1. CoNi₂B₃ [Cmcm, no. 63]: PBE density of states within about 0.4 eV of the Fermi level 0.419 states/eV per atom, energy relative to the Amm2 order 0.887 meV/atom
2. cerium [Fm-3m, no. 225], relaxed from fcc: SCAN density of states within about 0.4 eV of the Fermi level 1.957 states/eV per atom
3. ordered ZrSe₀.₅Te₁.₅ [P3m1, no. 156]: r2SCAN density of states within about 0.4 eV of the Fermi level 0.248 states/eV per atom
4. ZrWMo₂S₈ [Pmm2, no. 25], uniaxial strain ε = -1% along [100]: PBE+D3(BJ) (remark: doubtful: the average over energy may be far from the value at the Fermi level itself, and can even change the other way) density of states within about 0.4 eV of the Fermi level 0.298 states/eV per atom
5. TaWMo2S8 [Pmm2], +0.8% uniaxial strain along [001]: LDA density of states within about 0.4 eV of the Fermi level 0.221 states/eV per atom
6. tellurium [Pm-3m, no. 221]: PBE+D3 density of states within about 0.4 eV of the Fermi level 0.565 states/eV per atom
7. ordered NbWS₀.₅Se₃.₅ [P3m1, no. 156]: r2SCAN+D3(BJ)-ATM density of states within about 0.4 eV of the Fermi level 0.364 states/eV per atom
8. tetragonal Tl-2201: PBE (remark: doubtful) density of states within about 0.4 eV of the Fermi level 0.123 states/eV per atom